{"formula": "K1 Li1 Na1 S4 V1", "sg": "No. 82", "xc": "SevenNet-l3i5 (machine-learned potential)", "second-order elastic constant C44 [GPa]": 9.50, "ν_VRH": 0.322, "speed of sound (longitudinal, polycrystalline) [km s⁻¹]": 3.940, "polycrystalline shear wave velocity [km s⁻¹]": 2.020, "Debye temperature derived from elastic moduli [K]": 230.5}
{"formula": "Au1 Mg1 Ta2", "sg": "No. 123", "xc": "PET-OMat-S (machine-learned potential)", "second-order elastic constant C44 [GPa]": 94.24, "ν_VRH": 0.350, "speed of sound (longitudinal, polycrystalline) [km s⁻¹]": 3.665, "polycrystalline shear wave velocity [km s⁻¹]": 1.760, "Debye temperature derived from elastic moduli [K]": 223.6}
{"formula": "I2 Li4 O1", "sg": "No. 139", "xc": "PET-OMAD-S (machine-learned potential)", "second-order elastic constant C44 [GPa]": 32.29, "ν_VRH": 0.164, "speed of sound (longitudinal, polycrystalline) [km s⁻¹]": 3.872, "polycrystalline shear wave velocity [km s⁻¹]": 2.454, "Debye temperature derived from elastic moduli [K]": 307.7}
{"formula": "Co1 Ir1 W2", "sg": "No. 139", "xc": "MACE-MPA-0 (machine-learned potential)", "second-order elastic constant C44 [GPa]": 184.3, "ν_VRH": 0.289, "speed of sound (longitudinal, polycrystalline) [km s⁻¹]": 5.376, "polycrystalline shear wave velocity [km s⁻¹]": 2.926, "Debye temperature derived from elastic moduli [K]": 402.5}
{"formula": "Co1 Ta3 W2", "sg": "No. 123", "xc": "EAM (force field)", "second-order elastic constant C44 [GPa]": 100.5, "ν_VRH": 0.318, "speed of sound (longitudinal, polycrystalline) [km s⁻¹]": 4.298, "polycrystalline shear wave velocity [km s⁻¹]": 2.220, "Debye temperature derived from elastic moduli [K]": 293.2}
{"formula": "F4 Mg1 Rb1 Tl1", "sg": "No. 107", "xc": "SevenNet-l3i5 (machine-learned potential)", "second-order elastic constant C44 [GPa]": 9.45, "ν_VRH": 0.285, "speed of sound (longitudinal, polycrystalline) [km s⁻¹]": 3.155, "polycrystalline shear wave velocity [km s⁻¹]": 1.729, "Debye temperature derived from elastic moduli [K]": 222.2}
{"formula": "Ag3 S3 Se1 V1", "sg": "No. 160", "xc": "MACE-MPA-0 (machine-learned potential)", "second-order elastic constant C44 [GPa]": 6.60, "ν_VRH": 0.352, "speed of sound (longitudinal, polycrystalline) [km s⁻¹]": 2.324, "polycrystalline shear wave velocity [km s⁻¹]": 1.109, "Debye temperature derived from elastic moduli [K]": 120.5}
{"formula": "Mo2 Ti2 V1", "sg": "No. 166", "xc": "MACE-MPA-0 (machine-learned potential)", "second-order elastic constant C44 [GPa]": 50.87, "ν_VRH": 0.378, "speed of sound (longitudinal, polycrystalline) [km s⁻¹]": 5.447, "polycrystalline shear wave velocity [km s⁻¹]": 2.409, "Debye temperature derived from elastic moduli [K]": 324.1}
{"formula": "Ga7 P1 Sb6", "sg": "No. 119", "xc": "SevenNet-0 (machine-learned potential)", "second-order elastic constant C44 [GPa]": 20.15, "ν_VRH": 0.325, "empirically predicted hardness HV [GPa]": 2.622, "speed of sound (longitudinal, polycrystalline) [km s⁻¹]": 3.592, "polycrystalline shear wave velocity [km s⁻¹]": 1.827, "Debye temperature derived from elastic moduli [K]": 199.6}
{"formula": "Cu2 Ga4 Sc1", "sg": "No. 166", "xc": "SevenNet-0 (machine-learned potential)", "remark": "doubtful: it relaxed to a cell whose proportions differ from the given one's by over 8%", "second-order elastic constant C44 [GPa]": 6.21, "ν_VRH": 0.440, "speed of sound (longitudinal, polycrystalline) [km s⁻¹]": 3.770, "polycrystalline shear wave velocity [km s⁻¹]": 1.233, "Debye temperature derived from elastic moduli [K]": 164.9}
{"formula": "Cd1 Ge2 O8 Zn3", "sg": "No. 166", "xc": "PET-OMAD-S (machine-learned potential)", "second-order elastic constant C44 [GPa]": 52.31, "ν_VRH": 0.355, "speed of sound (longitudinal, polycrystalline) [km s⁻¹]": 6.207, "polycrystalline shear wave velocity [km s⁻¹]": 2.944, "Debye temperature derived from elastic moduli [K]": 444.7}
{"formula": "In6AlN7", "sg": "I-4m2", "xc": "PBEsol", "second-order elastic constant C44 [GPa]": 85.20, "ν_VRH": 0.321, "empirically predicted hardness HV [GPa]": 8.834, "speed of sound (longitudinal, polycrystalline) [km s⁻¹]": 5.801, "polycrystalline shear wave velocity [km s⁻¹]": 2.981, "Debye temperature derived from elastic moduli [K]": 406.1}
{"formula": "Al1 Ga3 In3 Sb7", "sg": "No. 160", "xc": "PBEsol", "second-order elastic constant C44 [GPa]": 22.28, "ν_VRH": 0.279, "empirically predicted hardness HV [GPa]": 3.676, "speed of sound (longitudinal, polycrystalline) [km s⁻¹]": 3.821, "polycrystalline shear wave velocity [km s⁻¹]": 2.114, "Debye temperature derived from elastic moduli [K]": 222.8}
{"formula": "Ga1 O6 V3", "sg": "No. 146", "xc": "MACE-MPA-0 (machine-learned potential)", "second-order elastic constant C44 [GPa]": 61.22, "ν_VRH": 0.357, "speed of sound (longitudinal, polycrystalline) [km s⁻¹]": 7.377, "polycrystalline shear wave velocity [km s⁻¹]": 3.479, "Debye temperature derived from elastic moduli [K]": 532.8}
{"formula": "Fr2 H3 Rb1", "sg": "No. 139", "xc": "PET-MAD-S 1.6 (machine-learned potential)", "second-order elastic constant C44 [GPa]": 7.73, "ν_VRH": 0.261, "speed of sound (longitudinal, polycrystalline) [km s⁻¹]": 2.239, "polycrystalline shear wave velocity [km s⁻¹]": 1.274, "Debye temperature derived from elastic moduli [K]": 133.2}
{"formula": "InCu2Sn4", "sg": "R-3m", "xc": "SevenNet-0 (machine-learned potential)", "second-order elastic constant C44 [GPa]": 14.88, "ν_VRH": 0.401, "speed of sound (longitudinal, polycrystalline) [km s⁻¹]": 2.915, "polycrystalline shear wave velocity [km s⁻¹]": 1.185, "Debye temperature derived from elastic moduli [K]": 138.8}